1. Ag9Al5Zn (space group R3): HSE06 formation energy from the elements 0.01 eV/atom
2. Mn₃AlB₄ (space group Pmmm, no. 47): LDA V/N 8.1 Å^3/atom
3. Y₆NiGe₂ (space group P6̄2m, no. 189), biaxial ε∥ = -2%, (101̄0) plane: HSE06 calculated electronic band gap 0.00 eV
4. VTe₂ (space group R3m, no. 160): rev-vdW-DF2 magnetic moment 0.28 μ_B/atom